Simulation summary

We ran r2SCAN on yttrium substituting for silicon in CN4Si2 [#41] and found that its distance from the Y atom to its nearest neighbour, N (charge +3) is 2.32 Å, its displacement of the Y atom from the lattice site (charge +3) is 2.03 Å, its distance from the Y atom to its nearest neighbour, N (charge 0) is 2.15 Å, its displacement of the Y atom from the lattice site (charge 0) is 0.61 Å, its distance from the Y atom to its nearest neighbour, N (charge -1) is 2.19 Å and its displacement of the Y atom from the lattice site (charge -1) is 0.65 Å.